- Nd(NO3)(SO4)·3H2O (P2_1/m, monoclinic): r²SCAN+rVV10 shifted to the HSE06 gap (remark: 4f levels left out) onset of direct absorption at 1 per μm 5.62 eV, calculated onset above band gap 0.34 eV, onset of direct absorption at 10 per μm 6.47 eV, direct absorption at 589 nm 0.00 per μm, efficiency of an ideal solar cell 0.5 μm thick by direct absorption 0.0 %
- Ca2Pd (Pnma, orthorhombic): DFT-r2SCAN interband ε2 (3 eV) 5.7, interband ε2 (5 eV) 4.4
- MgTa2Ru3 (P4/mmm): DFT-r2SCAN resistivity times mean free path along worst axis 198 ×10⁻¹⁶ Ω m²
- La6Ga5Al (Immm): DFT-r2SCAN electrons per atom (filled shells, La 5d) 2.2, band centre from the Fermi level (filled shells, La 5d) -1.89 eV, electrons per atom (filled shells, La 4f) 0.2, band centre from the Fermi level (filled shells, La 4f) -0.98 eV, electrons per atom (filled shells, Ga 4s) 1.2, band centre from the Fermi level (filled shells, Ga 4s) -5.87 eV